{"formula": "Si–O bond-breaking reaction in the etching of SiO₂ by aqueous HF₂⁻ with NH₄⁺, modeled by the Si(OSiH₃)(OH)F-OSiH₃ cluster", "case": "3 extra explicit H2O, [preassociated etchant] = 1 M, associative mechanism", "xc": "PBE0-D3(BJ)/SMD//B3LYP-D4", "remark": "this method missed its lab check; the change with temperature is unreliable", "log10 of the Eyring rate per bond in s⁻¹ (80 °C, 1 mol/L of preassociated etchant)": 4.6}
{"formula": "nonpolar orthorhombic Pbcn Hf₀.₅Zr₀.₅O₂ co-doped with 6.25% Sc on the cation sublattice and 3.12% Cl on the anion sublattice", "case": "relaxed lattice parameters and positions (zero stress), one Hf₁₅Zr₁₅Sc₂O₆₂Cl₂ SQS, no configurational averaging", "xc": "r2SCAN+rVV10", "remark": "not checked against measurements", "energy relative to the polar Pca21 phase [meV per formula unit]": 56.1}
{"formula": "O vacancy with added S near the amorphous ZrO₂/amorphous Al₂O₃ interface", "case": "depth in a-Al₂O₃ = 0.1 Å, relative to interface 1", "xc": "HISS", "remark": "one site in one model; a metastable level in HSE06; the passivant doesn't stay bonded at the defect; the defect moves or rebonds away from this site; includes a wider rearrangement of the stack; an unsure charge correction; the same calculation in HSE06 missed its lab check", "transition level above valence band of amorphous ZrO2 (+6/+5) [eV]": 3.65}
{"formula": "adsorbed CF₂ on a bare monoclinic WO₃ (001) surface", "case": "molecular adsorption, coverage 0.92 nm⁻²", "xc": "r2SCAN+rVV10", "remark": "a self-trapped state could be lower; the gap nearly closes, so it's sensitive to the cell and method", "nonlocal dispersion term of the adsorption energy [eV]": -0.23, "zero-point energy change on adsorption [eV]": 0.15, "highest harmonic wavenumber of the adsorbate [cm-1]": 1200}
{"formula": "monoclinic zirconia", "sg": "No. 14", "case": "interstitial vanadium, in the lowest-lying minimum on its diffusion path", "xc": "HSE06", "remark": "a rival form or path lies close; not checked against measurements", "relaxation volume (charge +2, Fermi level at the valence band top) [Å³]": 7.2, "relaxation volume (charge +2, Fermi level at the conduction band bottom) [Å³]": 6.0}
{"formula": "non-crystalline Ga-Zn oxide of metal composition Ga:Zn = 2:1", "case": "O atom (bonded to 2 Ga and 1 Zn; 3.08 Å from the defect) at interstitial H (charge -1; as a hydroxyl; nearest metals Zn at 2.3 Å, Ga at 2.4 Å, Ga at 2.5 Å, Zn at 2.6 Å and Ga at 3.3 Å)", "xc": "r2SCAN", "remark": "such values missed their lab check; a learned potential made the glass; it may ionize in a larger cell; metals trap two of the electrons", "quadrupole coupling C_Q of ¹⁷O [MHz]": 6.08, "field-gradient asymmetry η": 0.15}
{"formula": "α-cristobalite SiO₂(101) slab bearing 4.9 single silanols (≡Si-OH) per square nanometer of surface", "case": "band of the Si-O stretch of OH bonded to Si (mixed with the motion of the slab's own bonds; the higher in wavenumber of 2 such; 2 modes per cell) at the reacting site after the step O-SiMe3* + SiCl4 → O-SiCl3* + SiMe3Cl (earlier: SiMe3(NMe2) binds at O-H and loses NMe2 as HNMe2), cell area 1.6 nm²", "xc": "rev-vdW-DF2", "remark": "such values missed their lab check in r2SCAN+rVV10; the product may have lower forms", "harmonic wavenumber (intensity-weighted mean) [cm-1]": 961}
{"formula": "an adatom of Ge on free-standing monolayer h-BN", "xc": "dielectric-dependent range-separated hybrid r2SCAN", "remark": "such values missed their lab check", "transition level above valence band (+2/+1) [eV]": -0.20, "transition level relative to the vacuum level (+2/+1) [eV]": -8.05, "transition level above valence band (+1/0) [eV]": 2.34, "transition level relative to the vacuum level (+1/0) [eV]": -5.51, "transition level above valence band (0/-1) [eV]": 6.18, "transition level relative to the vacuum level (0/-1) [eV]": -1.67}
{"formula": "defect-free freestanding 1H-MoTe₂ monolayer with one He atom on it", "case": "at its minimum within the opening", "xc": "HSE06-D3(BJ) on r2SCAN+rVV10 geometries", "net spin moment [μB]": 2, "calculated gap between the filled and empty levels at Γ (in a periodic sheet of 63 atoms) [eV]": 1.35}
{"formula": "Sn diffusion in the fcc Rh matrix, away from grain boundaries", "xc": "RPBE", "remark": "the same calculation in r2SCAN missed its lab check", "activation energy including any defect formation [eV]": 3.16}
{"formula": "Ge(100)-(2×1) slab fully H-capped at the dimers, one H per dimer atom", "case": "etch step (*Ge)GeBr3 + Br(g) → *Ge• + GeBr4(g) (Br• breaking the last Ge-Ge back bond; once the site has reacted with 2 HBr), 1.28 nm² surface cell", "xc": "RPBE//r2SCAN+rVV10", "remark": "not checked against measurements; a structure isn't fully relaxed; its electronic state is in doubt", "desorption energy of the gaseous product [eV]": -0.35}
{"formula": "wurtzite zinc oxide", "case": "Bi-for-Zn substitution, M_tot = 0 μ_B at q = +3, M_tot = 1 μ_B at q = +2", "xc": "HSE06", "remark": "one vibration describes it poorly; such barriers missed their lab check, and real ones can be far lower", "classical capture barrier from the configuration-coordinate curves (electron capture at charge +3) [eV]": 0.99, "Marcus capture barrier (electron capture at charge +3) [eV]": 0.42, "classical capture barrier from the configuration-coordinate curves (hole capture at charge +2) [eV]": 0.33, "Marcus capture barrier (hole capture at charge +2) [eV]": 0.21}
{"formula": "F_i in a-In-Ga-Zn-O (In:Ga:Zn = 3:1:2)", "case": "per-site values, averaged", "xc": "HISS + transition-state theory with r2SCAN prefactors", "remark": "a learned potential made the glass; not checked against measurements; a lower hop is often missed; one hop doesn't show how mobile it is", "log10 of the lowest-barrier hop's rate per second (charge -1, F moves to another place, at 100 °C)": -1.5, "log10 of the lowest-barrier hop's rate per second (charge -1, F moves to another place, at 250 °C)": 2.6, "log10 of the lowest-barrier hop's rate per second (charge -1, F moves to another place, at 400 °C)": 4.9}
{"formula": "zirconium carbide (ZrC)", "sg": "No. 225", "case": "interstitial Au", "xc": "RPBE on r2SCAN geometries", "remark": "not checked against measurements; it pushes an atom of C off its site", "solution energy (against bulk Au) [eV]": 6.40}
{"formula": "non-crystalline In-Ga oxide of metal composition In:Ga = 3:1", "case": "In atom (neighbours O at 2.11, 2.14, 2.16 and 2.21 Å; nearest metal In at 2.90 Å; 2.14 Å from the defect) with the most spin in its sphere at an O vacancy with one H 3.4 Å away (charge 0; as H on metal; the missing O was bonded to 2 In and 1 Ga; the metals nearest to the vacant site are In at 2.0 Å, In at 2.1 Å, In at 3.4 Å, In at 3.5 Å and In at 3.7 Å)", "xc": "LAK on r2SCAN geometries", "remark": "not checked against measurements; a learned potential made the glass; the isotropic part lacks core polarization; this form is never the stable one in HSE06", "isotropic ¹¹⁵In hyperfine coupling [MHz]": 2520, "principal ¹¹⁵In hyperfine value (smallest in size) [MHz]": 2446, "principal ¹¹⁵In hyperfine value (middle in size) [MHz]": 2449, "principal ¹¹⁵In hyperfine value (largest in size) [MHz]": 2667}
{"formula": "alpha-Al2O3", "sg": "R-3c", "case": "Ga on Al's site next to N on O's site, charge +3, C1 symmetry, local vibrational mode: the only one", "xc": "r2SCAN", "remark": "may lie within the host's longitudinal optical band", "share of the mode's kinetic energy (on the defect's N)": 0.56, "share of the mode's kinetic energy (on an O 1.48 Å from the defect's N)": 0.20, "share of the mode's kinetic energy (on an O 1.51 Å from the defect's N)": 0.10, "angle of the motion from the c axis (for the defect's N) [degrees]": 16}
{"formula": "cubic aluminum arsenide", "case": "Ta-for-Al substitution, [defect] = 1×10²⁰ cm⁻³, q = +2, ignoring scattering from mobile carriers", "xc": "HSE06 (partly with r2SCAN force constants) + T-matrix and Boltzmann transport", "remark": "the same calculation in r2SCAN missed its lab check on dopants that give free carriers; from a small supercell, whose images affect the defect strongly", "mean phonon-defect scattering rate from the mass change alone (0.5 THz) [ns⁻¹]": 0.074, "mean phonon-defect scattering rate from the mass change alone (1 THz) [ns⁻¹]": 1.9, "mean phonon-defect scattering rate from the mass change alone (1.5 THz) [ns⁻¹]": 28, "mean phonon-defect scattering rate from the mass change alone (2 THz) [ns⁻¹]": 200, "mean phonon-defect scattering rate from the mass change alone (3 THz) [ns⁻¹]": 45, "mean phonon-defect scattering rate from the mass change alone (4 THz) [ns⁻¹]": 41}
{"formula": "protolytic elimination of HBr from TaBr₃F₂ + HF to form TaBr₂F₃ in the gas phase", "xc": "PBE0-D3(BJ)//ωB97X-D3(BJ)", "remark": "the same calculation in ωB97M-V missed its lab check on transition metals' reaction enthalpies", "reaction enthalpy at 298 K [kJ/mol]": -23.8}
{"formula": "non-crystalline In-Zn oxide of metal composition In:Zn = 1:1", "case": "In atom (bonded to 6 O at 2.07 to 2.39 Å), pristine structure from quench run 7", "xc": "r2SCAN with semicore states", "remark": "such values missed their lab check, which had only other elements; a learned potential made the glass", "quadrupole coupling C_Q of ¹¹⁵In [MHz]": 180}
{"formula": "the reactant complex of the gas-phase oxidative addition Cu(acac) + N2H4 → Cu(acac)(NH2)2", "case": "singlet; acac: acetylacetonate", "xc": "PW6B95-D3(BJ)//ωB97X-D3(BJ)", "remark": "not checked against measurements", "enthalpy at 298 K relative to the separated reactants [kJ/mol]": -115.4}
{"formula": "Si dangling bond (three O back bonds) near the SiO₂/Si(001) interface (model 3)", "case": "3.6 Å into the amorphous SiO2 from interface 2, total charge 0, reaction: Si-H + NH3 → Si-NH2 + H2", "xc": "HISS + transition-state theory with a kT/h prefactor", "remark": "one path at one site in one model; an end point may not be fully relaxed; the products have a lower arrangement; not checked against measurements", "log10 of the zero-point-corrected reverse rate per second (at 125 °C)": -10.2, "log10 of the zero-point-corrected reverse rate per second (at 400 °C)": -0.5}
{"formula": "gaseous V(NtBu)Br3", "case": "name: tribromo(tert-butylimido)vanadium", "xc": "binary-encounter-Bethe (BEB) theory on Hartree-Fock orbitals with an ωB97M-V threshold", "remark": "not checked against measurements; its ionization threshold is unsure", "electron-impact ionization rate coefficient (Maxwellian electrons, kT = 2 eV) [m³/s]": 5.9e-16, "electron-impact ionization rate coefficient (Maxwellian electrons, kT = 3 eV) [m³/s]": 5.1e-15, "electron-impact ionization rate coefficient (Maxwellian electrons, kT = 5 eV) [m³/s]": 3.4e-14, "electron-impact ionization rate coefficient (Maxwellian electrons, kT = 10 eV) [m³/s]": 1.8e-13}
{"formula": "second intermediate species in Si–N bond rupture through attack of HF₂⁻ on SiF₃-NHSiH₃ (a molecular model of silicon nitride) in aqueous medium", "case": "2 further explicit waters, etchant at 1 mol/L, associative path; at this point: adduct", "xc": "B3LYP-D4/C-PCM", "Si-N distance (bond to the leaving group) [Å]": 1.803}
{"formula": "manganese cluster (n = 6) on a bare ZrN(100) substrate", "case": "lowest-energy 3D or upright configuration", "xc": "r2SCAN+rVV10", "shortest Mn-Mn distance within the cluster [Å]": 2.52, "shortest distance to a surface N atom [Å]": 1.97, "net Bader charge on the cluster [e]": -0.23, "net Hirshfeld spin moment on the cluster [μB]": 7.2, "adhesion energy against the free cluster frozen in this shape (positive if bound) [eV]": 9.61}